Ga3InP3As in Amm2
functional: GGA-PBE
E_mix (ref. In4P3As and Ga4P3As, both Amm2): 37.15 meV atom⁻¹